Computed values

Crystal, Space group, Functional, Result
Ba2In6Sn3, "P-62m, No. 189", r²SCAN, Vzz at the Ba nucleus -3.52 ×10²¹ V/m²; barium electric field gradient (EFG) asymmetry parameter 0.00; modulus of the barium nuclear quadrupole coupling e²Qq/h 20.1 MHz; position of the highest-frequency peak in the barium NQR spectrum 10.0 MHz; Vzz at the Sn nucleus 11.2 ×10²¹ V/m²; tin electric field gradient (EFG) asymmetry parameter 0.89
Ag6ZnAl2, "C2/c, No. 15", r²SCAN, Vzz at the Zn nucleus 0.64 ×10²¹ V/m²; zinc electric field gradient (EFG) asymmetry parameter 0.95; modulus of the zinc nuclear quadrupole coupling e²Qq/h 1.87 MHz; position of the highest-frequency peak in the zinc NQR spectrum 0.500 MHz; Vzz at the Al nucleus -0.44 ×10²¹ V/m²; aluminum electric field gradient (EFG) asymmetry parameter 0.23
C12H13Fe2NO6S2, P-1, r2SCAN+rVV10, Vzz at the N nucleus -12.0 ×10²¹ V/m²; nitrogen electric field gradient (EFG) asymmetry parameter 0.03; modulus of the nitrogen nuclear quadrupole coupling e²Qq/h 5.93 MHz; position of the highest-frequency peak in the nitrogen NQR spectrum 4.49 MHz
Sr2GeS4, "Pnma, No. 62", r2SCAN+rVV10, Vzz at the Ge nucleus -1.49 ×10²¹ V/m²; germanium electric field gradient (EFG) asymmetry parameter 0.55; modulus of the germanium nuclear quadrupole coupling e²Qq/h 7.08 MHz; position of the highest-frequency peak in the germanium NQR spectrum 1.15 MHz